{"compound": "orthorhombic nickel monosilicide", "space_group": "Pnma", "system": "point defect Be(Ni)", "method": "PBEsol on r2SCAN geometries", "remark": "not checked against measurements", "dissolution energy of Be with elemental bulk Be and Ni as reference states [eV]": 1.95}
{"compound": "hexagonal rhenium", "space_group": "P6_3/mmc", "system": "point defect Ga(Re)", "method": "r²SCAN", "remark": "not checked against measurements", "heat of solution of Ga from bulk gallium [eV]": 0.25}
{"compound": "TiN", "space_group": "Fm-3m", "system": "Cr on Ti's site", "method": "PBEsol on r2SCAN geometries", "remark": "not checked against measurements", "dissolution energy of Cr with elemental bulk Cr and Ti as reference states [eV]": 2.91}
{"compound": "hexagonal niobium disilicide", "space_group": "P6_222", "system": "point defect Re(i)", "method": "PBEsol on r2SCAN geometries", "remark": "not checked against measurements", "heat of solution of Re from bulk rhenium [eV]": 4.10}
{"compound": "Ni3Si", "space_group": "Pm-3m", "system": "Cu on Ni's site, rich limits set by the pure elements or spontaneous vacancies, ignoring other compounds", "method": "RPBE on r2SCAN geometries", "remark": "not checked against measurements", "Cu impurity formation energy in the Ni-rich limit, referenced to bulk Cu [eV]": 0.43, "Cu impurity formation energy in the Si-rich limit, referenced to bulk Cu [eV]": -0.14}
{"compound": "Nb4N3", "space_group": "I4/mmm", "system": "Ag on N's site, the lowest of the inequivalent sites", "method": "PBEsol on r2SCAN geometries", "remark": "not checked against measurements", "heat of solution of silver (references: bulk Ag, N2) [eV]": 8.70}
{"compound": "RuTi", "space_group": "Pm-3m", "system": "Mg on Ru's site, rich limits set by the pure elements or spontaneous vacancies, ignoring other compounds", "method": "RPBE on r2SCAN geometries", "remark": "not checked against measurements", "Mg impurity formation energy in the Ru-rich limit, referenced to bulk Mg [eV]": 2.12, "Mg impurity formation energy in the Ti-rich limit, referenced to bulk Mg [eV]": 0.64}
{"compound": "tetragonal Ta4N3", "space_group": "I4/mmm", "system": "point defect Al(Ta), rocksalt superstructure with ordered vacancies, minimum over the inequivalent sites", "method": "r²SCAN", "remark": "not checked against measurements; the ideal crystal is unstable in this method", "dissolution energy of Al with elemental bulk Al and Ta as reference states [eV]": 0.78}
{"compound": "In2O3 (amorphous)", "system": "one H2 molecule, lowest-energy site in one cell, centered 2.08 Å from the nearest atom of the pristine glass, shortest contact H–O 1.89 Å", "method": "r2SCAN on r2SCAN+rVV10 geometries", "remark": "not checked against measurements; a learned potential made the glass; for the intact gas, which may also react with the glass", "solution energy E_sol (gas-phase reference, negative = bound) [eV]": 0.48}
{"compound": "hexagonal molybdenum monophosphide", "space_group": "P-6m2", "system": "point defect Pd(i)", "method": "PBEsol on r2SCAN geometries", "remark": "not checked against measurements", "heat of solution of Pd from bulk palladium [eV]": 5.04}
{"compound": "orthorhombic iridium monosilicide", "space_group": "Pnma", "system": "point defect Mn(Ir)", "method": "optB86b-vdW on r2SCAN geometries", "remark": "not checked against measurements", "dissolution energy of Mn with elemental bulk Mn and Ir as reference states [eV]": 0.57}
{"compound": "an extra Sn atom in amorphous HfO2", "system": "charge +1, Fermi level at mid-gap, mean over cells' lowest sites", "method": "DD-PBE0 on r2SCAN geometries", "remark": "not checked against measurements; a learned potential made the glass; an electronic state is unsure; the glass settled further in some cells", "solution energy relative to a free Sn atom [eV]": -1.38}
{"compound": "orthorhombic dinickel silicide", "space_group": "Pnma", "system": "point defect Mg(Ni), lowest-energy inequivalent site", "method": "optB86b-vdW on r2SCAN geometries", "remark": "not checked against measurements", "dissolution energy of Mg with elemental bulk Mg and Ni as reference states [eV]": 1.15}
{"compound": "cubic cobalt monoaluminide", "space_group": "Pm-3m", "system": "He at a vacancy trap on the Co sublattice, He coordinated by 8 Al and 6 Co, vacancy formation energy included, He referenced to He gas and removed Co to elemental Co", "method": "r²SCAN", "remark": "not checked against measurements; run without spin, though r2SCAN would give the crystal moments", "E_sol (no ZPE) [eV]": 3.14, "dissolution energy including zero-point vibrational energy [eV]": 3.24}
{"compound": "an extra Ni atom in phosphosilicate glass with one P to eight Si", "system": "charge +2, Fermi level at mid-gap, mean over cells' lowest sites", "method": "r2SCAN+rVV10 on r2SCAN geometries", "remark": "not checked against measurements; the glass is a bond-switching model", "heat of solution relative to bulk Ni [eV]": 3.25, "solution energy relative to a free Ni atom [eV]": -1.59}
{"compound": "hexagonal Ta5N6", "space_group": "P6_3/mcm", "system": "point defect Re(i)", "method": "PBEsol on r2SCAN geometries", "remark": "not checked against measurements", "heat of solution of Re from bulk rhenium [eV]": 4.18}